Simulation summary

TASK run on normal Si–Si bond plus one extra H atom near the interface of SiO2 with strain-relaxed Si0.25Ge0.75(001), located in Si0.25Ge0.75, interface 2 at a distance of 0.7 Å (remark: one site in one model; the passivant doesn't stay bonded at the defect; the defect moves or rebonds away from this site; its rebonding leaves an atom further out short of a bond; the same calculation in HSE06 missed its lab check) finished: ε(+1/-1) − E_VBM, Si0.25Ge0.75 = 0.28 eV